Computed values

WNb2CN2 (P3m1), neutral Vac(Nb) (next to 3 C and 3 N), 24-atom cell, from the pure elements / PBE / formation energy 4.09 eV
ordered MoSe0.5Te1.5 (P-3m1), neutral O(i), 36-atom cell, from the pure elements / PBE (remark: doubtful: it includes the strain energy of another functional's geometry) / formation energy -0.55 eV
Mg6S3SeTe2 (Pmm2), neutral S(Te) (site 2 of 2), 24-atom cell, from the pure elements / MACE-MPA-0 (machine-learned potential) / formation energy -0.94 eV
Cu3BiSe2O8Cl (Pmmn), neutral Cu vacancy (site 1 of 2), 30-atom cell, from the pure elements / PBE+D3(BJ) (remark: doubtful) / formation energy 1.85 eV
LiC (Immm), neutral H(i), under -1.2% of biaxial strain in the (001) plane, 32-atom cell, Li-rich / PET-OMat-S+D3(BJ) (machine-learned potential) / formation energy 0.61 eV
NbYO4 (P21), neutral Vac(O) (site 1 of 4), 24-atom cell, from the pure elements / SCAN (remark: doubtful: it includes the strain energy of another functional's geometry) / formation energy 5.81 eV
CuPt-ordered Ga0.5Al0.5As, neutral Vac(Ga), 28-atom cell, from the pure elements / PET-OMat-S (machine-learned potential) / formation energy 3.39 eV
Al2Hf4CN (P-3m1), neutral Vac(Hf) (next to 3 N), 32-atom cell, from the pure elements / PBEsol / formation energy 3.51 eV